According to ΔSCF with r²SCAN, h-BN strained by (+2.5, +2.5)% with C replacing B at (-1,0) and (1,2) and N at (0,1) and (1,1), O replacing N at (-1,1) and Be replacing B at (-1,1) has a T_1 energy above the ground state of 1.83 eV.